| Formula | Symmetry | Functional | Remark | Result |
|---|---|---|---|---|
| La6P5S | C2/m, No. 12 | r2SCAN+rVV10 | - | reflectance (450 nm) 28 %; reflectance (550 nm) 30 %; reflectance (633 nm) 31 %; reflectance (650 nm) 31 % |
| PbLuCuSe3 | Cmcm | DFT (r2SCAN) | elastically unstable | elastic constant (C11) 118 GPa; elastic constant (C12) 41.3 GPa; elastic constant (C13) 26.3 GPa; elastic constant (C22) 82.6 GPa; elastic constant (C23) 36.4 GPa; elastic constant (C33) 100 GPa |